Simulation summary

formula, system, theory, remark, "Ga 2p3/2 core ionization energy (relative to the vacuum level of the surface with no adsorbate, calibrated using one experimental peak) [eV]"
bare GaAs(110), "surface Ga atom (bonded to 3 As, and to Cl of the adsorbate; 0.3 Å below the adsorbate-free surface's top heavy atom) beside the adsorbed product of the step HfCl4 → HfCl3* + Cl*, coverage 0.74 per nm²", r2SCAN ΔSCF on r2SCAN+rVV10 geometries, "its lab check passed, but had no case like this; its calibration, in a metal, may not carry over; the product may have lower forms", 1121.96
bare amorphous InGaZnO4, "surface Ga atom (bonded to 4 O, and to Cl of the adsorbate; 2.1 Å below the adsorbate-free surface's top heavy atom) beside intact adsorbed TiCl4, coverage 0.86 per nm²", HSE06 ΔSCF on r2SCAN+rVV10 geometries, "its lab check passed, but had no case like this; one small patch, and a learned potential made the glass; its calibration, in a metal, may not carry over", 1123.77